Computed values

BAlN2 (P3m1); DFT (PBE) (remark: doubtful: it includes the strain energy of another functional's geometry); formation energy: -0.93 eV/atom